Calculations on a (3$\bar{2}$$\bar{1}$2) slab of Cs$_8$Ga$_{27}$Sb$_{19}$ (R3, rhombohedral) with r2SCAN+rVV10 (remark: may be polar) yield a surface energy per unit area of 0.68 J/m^2.